Relaxed structures from a DFT study of the reaction Al(CH3)2Cl* → Al(CH3)2* + Cl* on Al/Rh-terminated RhAl(110) precovered with 11.9 F per nm²

They can include metastable forms and reference structures, such as a clean host or a free molecule. Learned potentials proposed many of the starting structures, and made any amorphous part.

A slab (Al32F12Rh32), relaxed in rev-vdW-DF2 with the first 32 atoms held:
76
Lattice="10.3569 0 0 -3.4523 9.7646 0 0 0 25" pbc="T T F"
Rh 0.863 1.221 6
Al 3.452 1.221 6
Rh 6.042 1.221 6
Al 8.631 1.221 6
Al 0 3.662 6
Rh 2.589 3.662 6
Al 5.178 3.662 6
Rh 7.768 3.662 6
Rh -0.863 6.103 6
Al 1.726 6.103 6
Rh 4.315 6.103 6
Al 6.905 6.103 6
Al -1.726 8.544 6
Rh 0.863 8.544 6
Al 3.452 8.544 6
Rh 6.042 8.544 6
Al 0 0 8.114
Rh 2.589 0 8.114
Al 5.178 0 8.114
Rh 7.768 0 8.114
Rh -0.863 2.441 8.114
Al 1.726 2.441 8.114
Rh 4.315 2.441 8.114
Al 6.905 2.441 8.114
Al -1.726 4.882 8.114
Rh 0.863 4.882 8.114
Al 3.452 4.882 8.114
Rh 6.042 4.882 8.114
Rh -2.589 7.324 8.114
Al 0 7.324 8.114
Rh 2.589 7.324 8.114
Al 5.179 7.324 8.114
Rh 0.878 1.219 10.176
Al 3.475 1.213 10.177
Rh 6.071 1.221 10.19
Al 8.658 1.198 10.185
Al 5.167 3.646 10.214
Rh 7.786 3.646 10.207
Al 0 3.664 10.206
Rh 2.595 3.667 10.212
Rh -0.884 6.123 10.219
Al 1.712 6.109 10.17
Rh 4.281 6.124 10.221
Al 6.906 6.111 10.174
Rh 6.015 8.529 10.192
Rh 0.842 8.558 10.173
Al 3.426 8.572 10.239
Al -1.75 8.563 10.273
Rh 7.824 0.01 12.144
Rh -0.795 2.391 12.108
Rh 4.268 2.395 12.146
Rh 0.864 4.926 12.116
Rh 6.037 4.911 12.092
Rh 2.393 7.437 12.141
Rh 2.554 0.071 12.169
Rh 7.745 7.279 12.179
Al 6.885 2.56 12.548
Al 8.624 4.839 12.517
Al 3.493 4.872 12.496
Al 4.964 7.324 12.556
Al 1.722 2.485 12.718
Al -0.119 7.373 12.783
F 6.701 1.258 13.727
F 3.968 6.176 13.749
F 9.483 0.499 13.77
F 7.962 3.616 13.781
F 2.541 3.927 13.778
F -0.854 5.851 13.803
F 6.181 7.689 13.765
F 4.248 0.75 13.94
Al 0.785 0.032 13.969
Al 1.86 9.143 13.993
F 1.291 1.77 14.359
F 0.451 8.009 14.401
F 2.919 8.84 15.236
F -2.236 8.925 15.31
